r²SCAN predicts that YCrWO$_6$ (yttrium chromium tungsten oxide) in No. 33 has a V/N of 11.4 Å³ per atom.

r²SCAN predicts that cubic antiperovskite Na$_3$OI has a V/N of 20.3 Å³ per atom.

a learned potential, in random cells that it relaxed and DFT didn't predicts that NiZnAl$_4$ intermetallic in No. 141 (pair: Al Zn) has a chemical ordering energy from an ML potential on its own optimized structures, without DFT reoptimization of 98 meV per atom.

r²SCAN gives the Ca$_4$AsCl$_5$(0 0 1) surface in No. 12 a γ$_{surf}$ of 0.20 J m⁻².

HSE06 gives CdZn$_3$Se$_4$ (cadmium zinc selenide) in No. 215 a formation energy of -0.83 eV per atom.

r²SCAN predicts that Fe$_2$Si$_3$ (iron silicide) in No. 164 has a V/N of 11.6 Å³ per atom.

r²SCAN gives the (1 0 1) facet of Ba$_2$HfTiO$_6$ (barium hafnium titanium oxide) in No. 99 a γ$_{surf}$ of 1.34 J m⁻².

r2SCAN+rVV10 predicts that the GeI$_3$(0 1 0) surface in No. 62 has a VBM depth below vacuum of 6.47 eV.

r²SCAN gives Ti2MoGe2 in P4/mbm a bulk elastic modulus of 169 GPa.

r²SCAN gives Lu$_2$Co$_3$Al intermetallic in No. 166 a bulk elastic modulus of 109 GPa.

HSE06 gives CuCd$_2$AlTe$_4$ (copper cadmium aluminum telluride) in No. 121 a calculated band gap E$_g$ of 1.84 eV.

HSE06 gives Ba3SiO5 in I4/mcm a formation energy of -2.97 eV per atom.

AFQMC on cohesion (against r2SCAN) predicts that SrAl$_2$Sb$_2$O$_7$ in No. 155 has an AFQMC correction to the cohesive energy of -0.01 eV per atom.

r2SCAN+DMFT at 600 K with a fixed double counting predicts that Fe$_3$Si$_2$ (iron silicide) in No. 166 has a magnetic-ion character at the poorer band edge in DMFT, set to 0 if gapless or if a wide band determines the gap of 0.00 %.

r²SCAN gives ThBi intermetallic in No. 221 a ρ$_{calc}$ of 11.85 g/cm^3, an atomisation energy per atom of 4.77 eV per atom and an electronic density of states at the Fermi level N(E$_F$) of 0.517 per eV per atom.

r²SCAN predicts that In$_2$AlP$_3$ (indium aluminum phosphide) in No. 44 has a formation energy of -0.49 eV per atom.